DFT results

Crystal  Case  Functional  Remark  Smallest projectile–C internuclear distance during the collision [Å]  Smallest projectile–H internuclear distance during the collision [Å]  Smallest projectile–O internuclear distance during the collision [Å]  Smallest projectile–Si internuclear distance during the collision [Å]  Highest single-atom silicon recoil energy in the target [eV]  Highest single-atom oxygen recoil energy in the target [eV]
tetragonal α-cristobalite SiO2(101) with a surface OCH3 coverage of 4.9 per nm²  one impact of a neutral 50 eV Ar atom, incident along the normal, on a line that passes 2.00 Å from H 1.9 Å above the top and 1.51 Å from H 0.6 Å above the top, slab at 0 K  r2SCAN molecular dynamics  one trajectory, not a mean  2.43  1.72  1.69  1.47  6.93  5.91